DFT results

| Compound | System | Functional | Remark | log10 of the bimolecular rate constant in cm³/(molecule·s) at 100 °C (high-pressure limit) | log10 of the bimolecular rate constant in cm³/(molecule·s) at 200 °C (high-pressure limit) | log10 of the bimolecular rate constant in cm³/(molecule·s) at 300 °C (high-pressure limit) | log10 of the bimolecular rate constant in cm³/(molecule·s) at 400 °C (high-pressure limit) |
|---|---|---|---|---|---|---|---|
| gas-phase reaction Ru(dmpd)2 + SiH(NH2)3 → RuH(dmpd) + Si(NH2)3(CH(C(CH2)(CH3))2) | second reactant: a molecular model of a hydride on nitride; surface modeled: silicon nitride; dmpd: 2,4-dimethylpentadienyl | transition-state theory with Eckart tunneling on ωB97M-V//ωB97X-D3(BJ) | not checked against measurements; another of the model's groups binds in the highest saddle, which may lie too low | -39.7 | -33.3 | -30.1 | -28.0 |